Calculated properties

cesium zinc bismuth arsenide CsZn₄BiAs₂ (#123), +2% axial strain along [001] at fixed cross-section by HISS (remark: without LO-TO splitting) => top zone-centre optical mode 223 cm⁻¹